First-principles data

tetragonal Br5Cs2KOZr [I4mm, no. 107] was studied in RS-DDH, where its theoretical Eg equals 5.62 eV.
Within HSE06, trigonal BaCl6LaNa [P3, no. 143] (in the NaBaLaBr6 lattice) (remark: without LO-TO splitting) is found to have a highest optical phonon frequency at Γ of 196 1/cm.
Within LAK, RhCu2Zn4 [I4/mmm] (on the lattice of RhPt2Zn4) is found to have an electronic density of states near the Fermi level (within about 0.2 eV) of 0.293 states/eV per atom.
tetragonal ordered MgHf0.5Zr0.5Cu2 [P4/mmm, no. 123] was studied in PBEsol (remark: without LO-TO splitting), where its highest optical phonon frequency at Γ equals 286 1/cm.
trigonal Pt2RhSn2 [P-3m1, no. 164] (in the RhPt2Ga2 lattice) was studied in AM05, where its electronic density of states near the Fermi level (within about 0.2 eV) equals 0.607 states/eV per atom.
TaCoCuAl [Pmm2] was studied in PET-OMat-S (machine-learned potential), where its bulk elastic modulus equals 158 GPa.
Within HSE06, YAuIn5 [P4/mmm] is found to have a min. optical phonon freq. at Γ (imag. as negative) of 51.41 1/cm.
triclinic CuInSeSnTe3 [P1, no. 1] was studied in HSE06, where its theoretical min. direct gap equals 1.147 eV.
hexagonal C2CdGeTi4 [P-6m2, no. 187] was studied in PBEsol, where its volume equals 13.8 Å^3/atom.
BeCu2SnTe4 [I-42m] was studied in LAK (remark: doubtful: it includes the strain energy of another functional's geometry), where its E_form equals -0.22 eV atom⁻¹.
Within PBEsol, Sn3CSi [R3m] (remark: without LO-TO splitting) is found to have a highest optical phonon frequency at Γ of 704 1/cm.
trigonal BaF6Nb2 [P-31m, no. 162] was studied in HSE06, where its volumetric mass density equals 5.346 g cm⁻³, its average nearest-neighbor distance equals 2.229 Å, its unit-cell edge length a equals 4.769 Å, its lattice parameter c equals 6.892 Å and its mean interatomic distance between niobium and its 6 nearest neighbouring atoms equals 2.188 Å.